Calculated properties

InGa2AlO6 (R3, No. 146), -0.5% equibiaxial strain in (0001) by DFT (PBE) -> strain normal to the (0001) plane 0.359 %
Ga2AlP3 (I-4m2, No. 119) by GFN1-xTB (tight binding) -> volume 22 Å³ per atom
O3-NaCoO2 by DFT (PBEsol) -> volume 9 Å³ per atom
Ga2BC2 (I4/mmm, No. 139) by DFT (PBEsol) -> lattice constant a 3.264 Å, lattice constant c 10.13 Å, density 5.360 g/cm³, mean distance to the nearest neighbour 1.691 Å